Simulation summary

ordered ZnSe0.25S0.75 in P-43m, Si-on-Zn substitution, chemically ordered alloy / G₀W₀@r2SCAN + r2SCAN relaxation energies (remark: the host's gap may be too narrow; not converged with the cell's size; not checked against measurements) / ε(0/+2) − Ev 2.33 eV
Ti-substituted 4H-SiC (P63mc, 2.78% of C atoms replaced, dopant density 1.3×10²¹ cm⁻³), ordered array of neutral impurities on quasi-cubic (k) sites, 4 nearest-neighbor Si, pure host's r2SCAN lattice, local symmetry C1h, spin-orbit coupling neglected / HSE06 on r2SCAN geometries (remark: not checked against measurements) / calculated mean energy of the third-lowest impurity band in the gap (above the valence band edge) 1.97 eV / calculated bottom of the third-lowest impurity band in the gap (above the valence band edge) 1.78 eV / calculated top of the third-lowest impurity band in the gap (above the valence band edge) 2.05 eV / filling of the third-lowest impurity band in the gap 100 % / share on Ti of the third-lowest impurity band in the gap 48 % / share on Ti's neighbors of the third-lowest impurity band in the gap 23 %
HfN in Fm-3m, free-standing 0.76 nm diameter [100] nanowire, wire stoichiometry Hf9N9, 18 atoms in the 1D unit cell / RPBE on rescaled r2SCAN geometries (remark: not checked against measurements) / E − E_bulk per atom at 0 K 0.640 eV/atom / excess energy per unit nominal surface area at 0 K 1.67 J/m2
EtCp adsorbed on Rh(100) / RPBE//rev-vdW-DF2 (remark: the same calculation in rev-vdW-DF2 missed its lab check) / formation energy ΔEf with respect to gaseous CH4 and H2 6.72 eV
GaN (wurtzite), Sr content 8.33% and Sn content 8.33% of cation sites, zero stress, one Ga40Sr4Sn4N48 special quasirandom structure (SQS) / r2SCAN+rVV10 (remark: not checked against measurements) / static k value perpendicular to the c-axis at fixed strain 10.68 / static k value along c at fixed strain 11.94
ZrSi2 in Cmcm, interstitial B, most stable site, B takes a site of Si and pushes that atom out, B next to 3 Si, host Si displaced off the lattice sites / r2SCAN meta-GGA / B Bader charge -1.68 e / V_Bader(B) 14.1 Å^3
BN in F-43m, Ni on B's site, charge +1, spin 1, about Cs symmetry, nucleus: N with 3 B at 1.53 to 1.57 Å and 1 Ni at 1.77 Å, 1.77 Å from the atom with the most spin, mean of 2 alike / HSE06 hybrid DFT / ¹⁴N A-tensor eigenvalue of smallest magnitude 0.96 MHz / ¹⁴N principal hyperfine coupling constant (middle by magnitude) 3.18 MHz / ¹⁴N hyperfine A-tensor eigenvalue with the largest absolute value 19.9 MHz / core-polarization contribution to the ¹⁴N isotropic hyperfine coupling constant -5.92 MHz
alpha-quartz SiO2 in P3221, O–Zr complex (O_i–Zr_Si), spin state with total moment 2 μB for defect charge +2 and 1 μB for defect charge +1 / DD-r2SCAN (remark: it has rearranged away from the named sites) / ε(+1/+2) − Ev 2.55 eV / Ec − ε(+1/+2) 8.03 eV
gaseous MoCl5(OH), name: pentachloro(hydroxo)molybdenum / CCSD(T)//ωB97X-D3(BJ) (remark: not checked against measurements) / first vertical ionization energy 10.74 eV / AEA 4.62 eV
amorphous oxide with a metal composition of In:Ga:Zn = 1:2:1, In atom (bonded to 5 O at 2.04 to 2.20 Å), quenched structure 8, no defects / r2SCAN with semicore states (remark: such values missed their lab check, which had only other elements; a learned potential made the glass) / ¹¹⁵In quadrupolar coupling constant C_Q -309 MHz
Si substituting for S in free-standing monolayer 1T-ZrS2 / r2SCAN+rVV10 (remark: depends on the cell's size; a carrier spreads over the cell; one charge is never the lowest in HSE06 (negative U); such values missed their lab check) / acceptor ionization energy (−1/0) 1.60 eV / Ec − ε(−1/0) -0.06 eV / (0/-1) transition level referenced to vacuum -5.20 eV
cubic Y2O3, N-on-O substitution, spin state with total moment 0 μB for defect charge +1 and 1 μB for defect charge 0 / HSE06 hybrid DFT (remark: one charge is never the lowest (negative U); the spin is unsure; a lower electronic state was found; one vibration describes it poorly; such values missed their lab check) / SHR in charge state +1, from the geometry of charge state 0 27 / ħω_eff, charge state q = +1, along the +1/0 configuration coordinate 74 meV / SHR in charge state 0, from the geometry of charge state +1 100 / ħω_eff, charge state q = 0, along the +1/0 configuration coordinate 39 meV